r2SCAN predicts that NiCrSi2 in R3, #146 has a heat of formation of -0.3 eV per atom. r2SCAN predicts that Pa2CrSi2 in Cmmm has a heat of formation of -0.2 eV per atom. r2SCAN gives Cs4SiTe4 (100) in P-43m, #215 an ionisation energy of 3.5 eV. r2SCAN predicts that V3Se4 (11-20) in P6_3/m, #176 has an ionisation energy of 5.3 eV. r2SCAN+rVV10 gives SnK2I6 in I4/m, #87 a first-stage gravimetric iodine release capacity of 26.5 %. r2SCAN predicts that Ga6Mn2P in P3m1, #156 has a ρ_calc of 5.62 g/cm^3, an E_compound − E_competing phases of 163 meV per atom, a cohesive energy of 3.07 eV per atom and a total density of states (TDOS) at EF of 0.29 per eV per atom. PBEsol gives MnMoTi2 in Fm-3m, #225 a K0 of 144 GPa. r2SCAN+U predicts that Mo3Fe2Na4O14 in R3m, #160 has a maximum on-site magnetic moment of 3.83 Bohr magnetons, a magnetization of 0.00 T and an energy by which FM order is favored over the best competing order of -206 meV per magnetic atom. r2SCAN predicts that NaLiGe2 in I-42d (no spin) has a V/N of 28 Å³/atom. LDA+U predicts that InFeO3 in R3m, #160 has a spin-spiral wavenumber q (generalised Bloch theorem) of 358 ° per nm. r2SCAN+rVV10 predicts that LaPtPO in P4/nmm has a heat of formation of -2.1 eV per atom. r2SCAN+rVV10 predicts that GeCF in P-3m1, #164 has a ρ_calc of 4.46 g/cm^3 and a cohesive energy of 4.94 eV per atom.